Formula; Symmetry; Case; Theory; Remark; Result
Ti₄Ga₃; #191; -; DFT-HSE06; -; density of states within about 0.2 eV of the Fermi energy 0.289 states/eV per atom
CsPSSe₂; #71; +1.6% [100] uniaxial strain; DFT-r2SCAN; without LO-TO splitting; highest optical phonon frequency at Γ 517 1/cm